Calculated properties

Ne–P pair (neutral atoms, isolated), lowest electronic state found | scalar-relativistic r²SCAN | highest occupied molecular orbital energy at a separation of 0.1 Å -2.56 eV | highest occupied molecular orbital energy at a separation of 0.125 Å -2.73 eV | highest occupied molecular orbital energy at a separation of 0.15 Å -2.99 eV | highest occupied molecular orbital energy at a separation of 0.2 Å -3.60 eV | highest occupied molecular orbital energy at a separation of 0.25 Å -4.10 eV | highest occupied molecular orbital energy at a separation of 0.3 Å -4.39 eV
an isolated pair of neutral Na and K atoms, lowest electronic state found | scalar-relativistic r²SCAN | highest occupied molecular orbital energy at a separation of 0.4 Å -4.41 eV | highest occupied molecular orbital energy at a separation of 0.45 Å -4.87 eV | highest occupied molecular orbital energy at a separation of 0.5 Å -4.29 eV | highest occupied molecular orbital energy at a separation of 0.6 Å -3.38 eV | highest occupied molecular orbital energy at a separation of 0.7 Å -2.37 eV | highest occupied molecular orbital energy at a separation of 0.8 Å -3.55 eV
an isolated pair of neutral Kr and Xe atoms, lowest electronic state found | scalar-relativistic r²SCAN | highest occupied molecular orbital energy at a separation of 0.7 Å -3.72 eV | highest occupied molecular orbital energy at a separation of 0.8 Å -3.14 eV | highest occupied molecular orbital energy at a separation of 0.9 Å -2.78 eV | highest occupied molecular orbital energy at a separation of 1 Å -2.39 eV | highest occupied molecular orbital energy at a separation of 1.1 Å -1.99 eV | highest occupied molecular orbital energy at a separation of 1.2 Å -2.63 eV
an isolated pair of neutral F and Cl atoms, lowest electronic state found | scalar-relativistic r²SCAN | highest occupied molecular orbital energy at a separation of 0.8 Å -4.60 eV | highest occupied molecular orbital energy at a separation of 0.9 Å -4.81 eV | highest occupied molecular orbital energy at a separation of 1 Å -5.23 eV | highest occupied molecular orbital energy at a separation of 1.1 Å -5.75 eV | highest occupied molecular orbital energy at a separation of 1.2 Å -6.30 eV | highest occupied molecular orbital energy at a separation of 1.3 Å -6.83 eV
I–Ba pair (neutral atoms, isolated), lowest electronic state found | scalar-relativistic r²SCAN | highest occupied molecular orbital energy at a separation of 0.35 Å -3.80 eV | highest occupied molecular orbital energy at a separation of 0.4 Å -3.43 eV | highest occupied molecular orbital energy at a separation of 0.45 Å -4.49 eV | highest occupied molecular orbital energy at a separation of 0.5 Å -7.12 eV | highest occupied molecular orbital energy at a separation of 0.6 Å -5.34 eV | highest occupied molecular orbital energy at a separation of 0.7 Å -4.13 eV
Ag–Te pair (neutral atoms, isolated), lowest electronic state found | scalar-relativistic r²SCAN | highest occupied molecular orbital energy at a separation of 0.8 Å -1.61 eV | highest occupied molecular orbital energy at a separation of 0.9 Å -1.56 eV | highest occupied molecular orbital energy at a separation of 1 Å -4.15 eV | highest occupied molecular orbital energy at a separation of 1.1 Å -5.86 eV | highest occupied molecular orbital energy at a separation of 1.2 Å -6.11 eV | highest occupied molecular orbital energy at a separation of 1.3 Å -5.79 eV
N–Cu pair (neutral atoms, isolated), lowest electronic state found | scalar-relativistic r²SCAN | highest occupied molecular orbital energy at a separation of 0.4 Å -6.31 eV | highest occupied molecular orbital energy at a separation of 0.45 Å -5.98 eV | highest occupied molecular orbital energy at a separation of 0.5 Å -5.74 eV | highest occupied molecular orbital energy at a separation of 0.6 Å -5.44 eV | highest occupied molecular orbital energy at a separation of 0.7 Å -5.27 eV | highest occupied molecular orbital energy at a separation of 0.8 Å -4.92 eV
He–Li pair (neutral atoms, isolated), lowest electronic state found | scalar-relativistic r²SCAN | highest occupied molecular orbital energy at a separation of 2 Å -2.92 eV | highest occupied molecular orbital energy at a separation of 2.2 Å -2.98 eV | highest occupied molecular orbital energy at a separation of 2.4 Å -3.04 eV | highest occupied molecular orbital energy at a separation of 2.6 Å -3.09 eV | highest occupied molecular orbital energy at a separation of 2.8 Å -3.14 eV | highest occupied molecular orbital energy at a separation of 3 Å -3.17 eV
Sr–Hg pair (neutral atoms, isolated), lowest electronic state found | scalar-relativistic r²SCAN | highest occupied molecular orbital energy at a separation of 1.4 Å -3.22 eV | highest occupied molecular orbital energy at a separation of 1.5 Å -3.07 eV | highest occupied molecular orbital energy at a separation of 1.6 Å -2.92 eV | highest occupied molecular orbital energy at a separation of 1.8 Å -3.24 eV | highest occupied molecular orbital energy at a separation of 2 Å -3.16 eV | highest occupied molecular orbital energy at a separation of 2.2 Å -2.96 eV
Al–Sn pair (neutral atoms, isolated), lowest electronic state found | scalar-relativistic r²SCAN (remark: the basis may hold a barely bound electron too tightly) | highest occupied molecular orbital energy at a separation of 0.4 Å -0.51 eV
Ni–Hf pair (neutral atoms, isolated), lowest electronic state found | scalar-relativistic r²SCAN | highest occupied molecular orbital energy at a separation of 1.3 Å -3.77 eV | highest occupied molecular orbital energy at a separation of 1.4 Å -3.64 eV | highest occupied molecular orbital energy at a separation of 1.5 Å -3.44 eV | highest occupied molecular orbital energy at a separation of 1.6 Å -3.40 eV | highest occupied molecular orbital energy at a separation of 1.8 Å -3.38 eV | highest occupied molecular orbital energy at a separation of 2 Å -3.78 eV
an isolated pair of neutral Al and Nb atoms, lowest electronic state found | scalar-relativistic r²SCAN | highest occupied molecular orbital energy at a separation of 1.1 Å -3.99 eV | highest occupied molecular orbital energy at a separation of 1.2 Å -3.66 eV | highest occupied molecular orbital energy at a separation of 1.3 Å -3.41 eV | highest occupied molecular orbital energy at a separation of 1.4 Å -3.66 eV | highest occupied molecular orbital energy at a separation of 1.5 Å -3.77 eV | highest occupied molecular orbital energy at a separation of 1.6 Å -3.89 eV
Ga–Pb pair (neutral atoms, isolated), lowest electronic state found | scalar-relativistic r²SCAN | highest occupied molecular orbital energy at a separation of 2.4 Å -4.68 eV
an isolated pair of neutral K and Mn atoms, lowest electronic state found | scalar-relativistic r²SCAN | highest occupied molecular orbital energy at a separation of 3 Å -2.28 eV | highest occupied molecular orbital energy at a separation of 3.25 Å -2.60 eV
S–Zn pair (neutral atoms, isolated), lowest electronic state found | scalar-relativistic r²SCAN | highest occupied molecular orbital energy at a separation of 1.8 Å -6.04 eV | highest occupied molecular orbital energy at a separation of 2 Å -5.79 eV
N–Kr pair (neutral atoms, isolated), lowest electronic state found | scalar-relativistic r²SCAN | highest occupied molecular orbital energy at a separation of 0.125 Å -3.82 eV | highest occupied molecular orbital energy at a separation of 0.15 Å -3.78 eV | highest occupied molecular orbital energy at a separation of 0.2 Å -3.68 eV | highest occupied molecular orbital energy at a separation of 0.25 Å -3.54 eV | highest occupied molecular orbital energy at a separation of 0.3 Å -3.54 eV | highest occupied molecular orbital energy at a separation of 0.35 Å -4.09 eV
Cr–Sb pair (neutral atoms, isolated), lowest electronic state found | scalar-relativistic r²SCAN | highest occupied molecular orbital energy at a separation of 0.7 Å -4.20 eV | highest occupied molecular orbital energy at a separation of 0.8 Å -3.65 eV | highest occupied molecular orbital energy at a separation of 0.9 Å -5.24 eV | highest occupied molecular orbital energy at a separation of 1 Å -4.60 eV | highest occupied molecular orbital energy at a separation of 1.1 Å -4.20 eV | highest occupied molecular orbital energy at a separation of 1.2 Å -4.89 eV
Cl–Bi pair (neutral atoms, isolated), lowest electronic state found | scalar-relativistic r²SCAN | highest occupied molecular orbital energy at a separation of 0.7 Å -3.53 eV | highest occupied molecular orbital energy at a separation of 0.8 Å -3.47 eV | highest occupied molecular orbital energy at a separation of 0.9 Å -3.51 eV | highest occupied molecular orbital energy at a separation of 1 Å -3.61 eV | highest occupied molecular orbital energy at a separation of 1.1 Å -3.73 eV | highest occupied molecular orbital energy at a separation of 1.2 Å -3.83 eV
Mo–I pair (neutral atoms, isolated), lowest electronic state found | scalar-relativistic r²SCAN | highest occupied molecular orbital energy at a separation of 1.4 Å -4.17 eV | highest occupied molecular orbital energy at a separation of 1.5 Å -4.01 eV | highest occupied molecular orbital energy at a separation of 1.6 Å -4.28 eV | highest occupied molecular orbital energy at a separation of 1.8 Å -4.22 eV | highest occupied molecular orbital energy at a separation of 2 Å -4.38 eV | highest occupied molecular orbital energy at a separation of 2.2 Å -4.64 eV
P–Ga pair (neutral atoms, isolated), lowest electronic state found | scalar-relativistic r²SCAN | highest occupied molecular orbital energy at a separation of 0.5 Å -3.92 eV | highest occupied molecular orbital energy at a separation of 0.6 Å -7.45 eV | highest occupied molecular orbital energy at a separation of 0.7 Å -7.49 eV | highest occupied molecular orbital energy at a separation of 0.8 Å -7.66 eV | highest occupied molecular orbital energy at a separation of 0.9 Å -7.80 eV | highest occupied molecular orbital energy at a separation of 1 Å -7.89 eV
Cr–Zn pair (neutral atoms, isolated), lowest electronic state found | scalar-relativistic r²SCAN | highest occupied molecular orbital energy at a separation of 1.2 Å -3.75 eV | highest occupied molecular orbital energy at a separation of 1.3 Å -3.70 eV | highest occupied molecular orbital energy at a separation of 1.4 Å -3.68 eV | highest occupied molecular orbital energy at a separation of 1.5 Å -3.75 eV | highest occupied molecular orbital energy at a separation of 1.6 Å -3.80 eV | highest occupied molecular orbital energy at a separation of 1.8 Å -3.90 eV
Mg–Re pair (neutral atoms, isolated), lowest electronic state found | scalar-relativistic r²SCAN | highest occupied molecular orbital energy at a separation of 0.6 Å -4.83 eV | highest occupied molecular orbital energy at a separation of 0.7 Å -4.69 eV | highest occupied molecular orbital energy at a separation of 0.8 Å -4.16 eV | highest occupied molecular orbital energy at a separation of 0.9 Å -3.95 eV | highest occupied molecular orbital energy at a separation of 1 Å -3.22 eV | highest occupied molecular orbital energy at a separation of 1.1 Å -3.66 eV
N–Pb pair (neutral atoms, isolated), lowest electronic state found | scalar-relativistic r²SCAN | highest occupied molecular orbital energy at a separation of 1.1 Å -2.95 eV | highest occupied molecular orbital energy at a separation of 1.2 Å -3.86 eV | highest occupied molecular orbital energy at a separation of 1.3 Å -4.73 eV | highest occupied molecular orbital energy at a separation of 1.4 Å -5.45 eV | highest occupied molecular orbital energy at a separation of 1.5 Å -6.01 eV | highest occupied molecular orbital energy at a separation of 1.6 Å -6.45 eV
S–I pair (neutral atoms, isolated), lowest electronic state found | scalar-relativistic r²SCAN | highest occupied molecular orbital energy at a separation of 1.2 Å -3.58 eV | highest occupied molecular orbital energy at a separation of 1.3 Å -3.71 eV | highest occupied molecular orbital energy at a separation of 1.4 Å -3.88 eV | highest occupied molecular orbital energy at a separation of 1.5 Å -4.08 eV | highest occupied molecular orbital energy at a separation of 1.6 Å -4.30 eV | highest occupied molecular orbital energy at a separation of 1.8 Å -4.75 eV
Cr–Y pair (neutral atoms, isolated), lowest electronic state found | scalar-relativistic r²SCAN | highest occupied molecular orbital energy at a separation of 0.25 Å -3.99 eV | highest occupied molecular orbital energy at a separation of 0.3 Å -5.04 eV | highest occupied molecular orbital energy at a separation of 0.35 Å -4.99 eV | highest occupied molecular orbital energy at a separation of 0.4 Å -5.31 eV | highest occupied molecular orbital energy at a separation of 0.45 Å -4.37 eV | highest occupied molecular orbital energy at a separation of 0.5 Å -3.99 eV
Os–Pb pair (neutral atoms, isolated), lowest electronic state found | scalar-relativistic r²SCAN | highest occupied molecular orbital energy at a separation of 1 Å -5.93 eV | highest occupied molecular orbital energy at a separation of 1.1 Å -5.94 eV | highest occupied molecular orbital energy at a separation of 1.2 Å -5.68 eV | highest occupied molecular orbital energy at a separation of 1.3 Å -5.40 eV | highest occupied molecular orbital energy at a separation of 1.4 Å -5.18 eV | highest occupied molecular orbital energy at a separation of 1.5 Å -4.94 eV
Ca–Ge pair (neutral atoms, isolated), lowest electronic state found | scalar-relativistic r²SCAN | highest occupied molecular orbital energy at a separation of 0.2 Å -4.12 eV | highest occupied molecular orbital energy at a separation of 0.25 Å -4.83 eV | highest occupied molecular orbital energy at a separation of 0.3 Å -5.25 eV | highest occupied molecular orbital energy at a separation of 0.35 Å -5.15 eV | highest occupied molecular orbital energy at a separation of 0.4 Å -5.07 eV | highest occupied molecular orbital energy at a separation of 0.45 Å -4.35 eV
Zn–Xe pair (neutral atoms, isolated), lowest electronic state found | scalar-relativistic r²SCAN | highest occupied molecular orbital energy at a separation of 0.3 Å -3.37 eV | highest occupied molecular orbital energy at a separation of 0.35 Å -4.83 eV | highest occupied molecular orbital energy at a separation of 0.4 Å -1.97 eV | highest occupied molecular orbital energy at a separation of 0.45 Å -3.01 eV | highest occupied molecular orbital energy at a separation of 0.5 Å -3.08 eV | highest occupied molecular orbital energy at a separation of 0.6 Å -2.62 eV
Ag–Bi pair (neutral atoms, isolated), lowest electronic state found | scalar-relativistic r²SCAN | highest occupied molecular orbital energy at a separation of 1.5 Å -5.18 eV | highest occupied molecular orbital energy at a separation of 1.6 Å -5.36 eV | highest occupied molecular orbital energy at a separation of 1.8 Å -5.29 eV | highest occupied molecular orbital energy at a separation of 2 Å -5.19 eV | highest occupied molecular orbital energy at a separation of 2.2 Å -5.15 eV | highest occupied molecular orbital energy at a separation of 2.4 Å -5.14 eV
F–Kr pair (neutral atoms, isolated), lowest electronic state found | scalar-relativistic r²SCAN | highest occupied molecular orbital energy at a separation of 0.45 Å -4.63 eV | highest occupied molecular orbital energy at a separation of 0.5 Å -4.43 eV | highest occupied molecular orbital energy at a separation of 0.6 Å -3.62 eV | highest occupied molecular orbital energy at a separation of 0.7 Å -3.17 eV | highest occupied molecular orbital energy at a separation of 0.8 Å -2.93 eV | highest occupied molecular orbital energy at a separation of 0.9 Å -2.79 eV
He–Be pair (neutral atoms, isolated), lowest electronic state found | scalar-relativistic r²SCAN | highest occupied molecular orbital energy at a separation of 0.6 Å -3.97 eV | highest occupied molecular orbital energy at a separation of 0.7 Å -3.87 eV | highest occupied molecular orbital energy at a separation of 0.8 Å -3.77 eV | highest occupied molecular orbital energy at a separation of 0.9 Å -3.69 eV | highest occupied molecular orbital energy at a separation of 1 Å -4.24 eV | highest occupied molecular orbital energy at a separation of 1.1 Å -4.25 eV
I–Xe pair (neutral atoms, isolated), lowest electronic state found | scalar-relativistic r²SCAN | highest occupied molecular orbital energy at a separation of 1.4 Å -1.53 eV | highest occupied molecular orbital energy at a separation of 1.5 Å -2.20 eV | highest occupied molecular orbital energy at a separation of 1.6 Å -2.16 eV | highest occupied molecular orbital energy at a separation of 1.8 Å -2.08 eV | highest occupied molecular orbital energy at a separation of 2 Å -2.37 eV | highest occupied molecular orbital energy at a separation of 2.2 Å -3.34 eV